Computed values

Formula	Space group	Theory	Transverse sound velocity v_t of the polycrystalline aggregate [km s⁻¹]	θ_D^el [K]
Zn2Ge2P3Sb	C2	DFT (PBEsol)	3.037	360.8
orthorhombic TiNbAl3Pt3	Pmm2, No. 25	PET-OMAD-S (machine-learned potential)	2.626	351.9
cubic Ti4Co16Cu3Ni	P-43m, No. 215	EAM (force field)	2.852	409.0
Ba2Sr2Zn3F14	P3	SevenNet-0+D3(BJ) (machine-learned potential)	2.341	317.4
trigonal Nb4CoNi7	P-3m1, No. 164	PET-OMat-S (machine-learned potential)	2.991	424.3
MgNi2Pd2Ag4	Immm	SevenNet-l3i5 (machine-learned potential)	1.892	253.2
Ta3NbAu8	Immm	r2SCAN meta-GGA	1.946	252.8
orthorhombic CsTlCu2Cl4	I222, No. 23	DFT (PBEsol)	0.819	88.86